First-principles data

InAl₃B₂N₆ (space group P3m1) by DFT-LDA => m_h* (harmonic average over directions) 0.720 m_0
HfTi₂VO₈ (space group Pmmm), uniaxial [001] strain of -3% by GGA-PBEsol => longest O bond length in the first coordination shell 2.029 angstrom, strain averaged over the two transverse directions 0.429 %
Sc₂In₃AlN₆ (space group Pm), uniaxial [100] strain of +1% by r2SCAN meta-GGA => CBM effective mass 0.37 m_0
In3GaSe2S2 (space group P3m1), -1.5% biaxial strain in the (0001) plane by MACE-MPA-0+D3(BJ) (machine-learned potential) => strain energy 4.056 meV atom⁻¹, mean in-plane stress σ_∥ (positive = tensile) -1.622 GPa
SnPtS4, sheet, +0.5% biaxial strain in its plane by HSE06 hybrid DFT => computed band gap 2.20 eV
NaTl-type LiAl, external pressure of 5 GPa by r2SCAN meta-GGA => lattice parameter a 6.155 angstrom, crystallographic density D_x 1.933 g/cm3, mean nearest-neighbour distance 2.665 angstrom, d_min(Al–first shell) 2.665 angstrom, longest Al bond length in the first coordination shell 2.665 angstrom, relative volume variation -8.010 %; vs experimental value: LiAl (δ, cubic, Fd-3m) at ambient pressure: density = 1.725 g/cm³; LiAl (δ, cubic, Fd-3m) at ambient pressure: a = 6.37 Å
Co₂TiWO₈ (space group Amm2) by GGA-PBE (remark: not the ground state; doubtful: the gap is so narrow that the bands may be crossed or inverted) => computed band gap 0.07 eV
ZnSiO₃ (space group Ibam) by DFT-LDA (remark: doubtful: it includes the strain energy of another functional's geometry) => relative total energy (Cm phase taken as zero) -196.8 meV atom⁻¹
CoGe₂NiSi₄ (space group Pm) by GGA-PBE => crystallographic density D_x 5.009 g/cm3, mean nearest-neighbour distance 2.327 angstrom, lattice parameter a 4.891 angstrom, cell length b 3.795 angstrom, c 6.716 angstrom, lattice angle β of the conventional cell 93.69 deg
BaAg₂In (space group R3̄m) by PET-OMat-S (machine-learned potential) => elastic stiffness c44 9.47 GPa, Poisson's ratio (Voigt–Reuss–Hill average) 0.356, polycrystalline longitudinal sound velocity 2.876 km s⁻¹, transverse elastic wave velocity in the polycrystal 1.362 km s⁻¹, Debye temperature Θ_D from the average sound velocity 147.2 K
D023 ZrAl₃ (space group I4/mmm), (001) in-plane biaxial strain of +1.5% by r2SCAN meta-GGA => lattice parameter a 4.058 angstrom, c 17.11 angstrom, crystallographic density D_x 4.060 g/cm3, mean nearest-neighbour distance 2.869 angstrom, d_min(Zr–first shell) 2.867 angstrom, longest Zr bond length in the first coordination shell 3.031 angstrom; vs experimental value: unstrained ZrAl3 (tetragonal, I4/mmm): a = 4.014, c = 17.32 Å; unstrained ZrAl3 (I4/mmm): density = 4.098 g/cm³ (X-ray density)
Ba₂Zr₂N₃F₃ (space group P4mm) by r2SCAN meta-GGA (remark: doubtful) => density of states within about 0.2 eV of the Fermi energy 0.133 states/eV per atom
Ti₂NBr (space group P6̄m2), (0001) in-plane biaxial strain of +1% by GGA-PBEsol => cell volume per atom 13.4 Å^3/atom
Sc3BiO6 (space group R3) by GGA-PBEsol => lattice parameter a 5.499 angstrom, c 14.35 angstrom, crystallographic density D_x 5.830 g/cm3, mean nearest-neighbour distance 2.092 angstrom, d_min(Sc–first shell) 2.037 angstrom, longest Sc bond length in the first coordination shell 2.198 angstrom
NaTaS₃ (space group R3c) by mBJ => computed band gap 1.26 eV
Ga₃PSb₂ (space group Imm2), (010) in-plane biaxial strain of -3.6% by WC => computed band gap 0.00 eV
BaSrTiRuO₆ (space group P4mm) by vdW-DF2 => density of states within about 0.2 eV of the Fermi energy 0.393 states/eV per atom
TaMo₃N₄ (space group R3̄m), external pressure of 6 GPa by r2SCAN meta-GGA => density of states within about 0.2 eV of the Fermi energy 0.607 states/eV per atom
HfTiO₄ (space group C2/m), (001) in-plane biaxial strain of +4.5% by B3LYP+D3(BJ)-ATM => computed minimum vertical band gap 5.014 eV
Cd₄SeTe₃ (space group Pmm2), (100) in-plane biaxial strain of -1.5% by PET-OMat-S+D3(BJ) (machine-learned potential) => cell volume per atom 32.6 Å^3/atom
Co₂Au₂In₃Al₃ (space group Pm) by MACE-MPA-0 (machine-learned potential) => G_VRH 39.62 GPa, Young's modulus (Voigt–Reuss–Hill average) 105.3 GPa
anti-CdCl2-type Cs₂O (space group R3̄m), (0001) in-plane biaxial strain of -0.75% by r2SCAN meta-GGA (remark: without LO-TO splitting) => highest-frequency Γ mode without LO–TO splitting 286 cm-1
MgGeO2 (space group P4mm) by optB88-vdW (remark: doubtful) => m_h* (harmonic average over directions) 2.105 m_0
Zn₈S₇Se (space group P3m1), external pressure of 20 GPa by GGA-PBEsol => m_h* (harmonic average over directions) 0.424 m_0